Simulation summary

one argon atom introduced into the amorphous Ru50Ta50 structure, in one cell, at the most stable site, with nearby atoms Ru 2.44, Ru 2.67, Ta 2.67, Ru 2.75, Ta 2.75, Ta 2.77 Å away by DFT-r2SCAN (remark: a most stable site has a host atom moved to another place, and a lower one may have been missed; a learned potential made the glass) => lowest of the three Ar vibrational frequencies with host atoms fixed 148 cm^-1, second-highest of the three vibrational frequencies of Ar in the frozen host 170 cm^-1, wavenumber of the highest of three localised argon modes in a rigid host 228 cm^-1